Simulation summary

SiO₂ [P6₃22, No. 182], N dopant on an O site (N_O) (site 2 of 2), 1 out of 24 / PBE / substitution energy E_sub: 5.40 eV
InAlPSb [P3m1], (11-20) surface, 4.2 Å film / PBEsol / surface energy: 0.50 J m-2
iridium platinum silicide IrPtSi₂ [P2₁/m, No. 11] / PET-MAD-S 1.6 (machine-learned potential) (remark: without LO-TO splitting) / maximum zone-center phonon frequency (no LO-TO splitting): 430 cm⁻¹
molybdenum sulfide MoS₂, Br dopant on a S site (Br_S) in a sheet, 1 out of 24 / WC (remark: doubtful) / work function Φ: 4.42 eV